First-principles data

triclinic C4 N5 Te3 (P$\bar{1}$) was studied in rVV10, where its enthalpy of formation equals 0.51 eV/atom. rhombohedral Cd5 Hg2 Se2 Te5 (R3m) was studied in HSE06 (remark: doubtful: it includes the strain energy of another functional's geometry), where its enthalpy of formation equals -0.52 eV/atom. Within WC, cubic Au6 Sn1 Sr2 (Fm$\bar{3}$m) (remark: doubtful: it includes the strain energy of another functional's geometry) is found to have an enthalpy of formation of -0.52 eV/atom. Within TPSS, cubic Cu2 Yb1 (Fd$\bar{3}$m) (remark: doubtful: it includes the strain energy of another functional's geometry) is found to have an enthalpy of formation of -0.22 eV/atom. Within r²SCAN, tetragonal Fe$_{3}$B (triiron boride) (I$\bar{4}$2m) (remark: doubtful: it includes the strain energy of another functional's geometry) is found to have an enthalpy of formation of -0.10 eV/atom. Within optB88-vdW, YGe (P63/mmc) (started as NiAs type) is found to have an enthalpy of formation of -0.66 eV/atom. rhombohedral Au4 Sb2 Sr1 (R$\bar{3}$m) was studied in PET-MAD-S 1.6 (machine-learned potential), where its enthalpy of formation equals -0.34 eV/atom. Within PBEsol, rhombohedral Hg5 Mg2 Se2 Te5 (R3m) is found to have an enthalpy of formation of -0.38 eV/atom. Within PBEsol, monoclinic Lu2 Nb1 O8 Ta1 (P2) is found to have an enthalpy of formation of -3.24 eV/atom. cubic Bi1 Fe1 O6 Pb2 (Fm$\bar{3}$m) was studied in PBEsol (remark: doubtful), where its enthalpy of formation equals -1.10 eV/atom. Within r²SCAN, A15 Zr$_{3}$Au is found to have an enthalpy of formation of -0.38 eV/atom. Within PBEsol, Bi5As4Te (Immm) is found to have an enthalpy of formation of -0.01 eV/atom.